Pb3V2O7 (I4/mmm) | PBEsol+DMFT | calculated E_gap 0.00 eV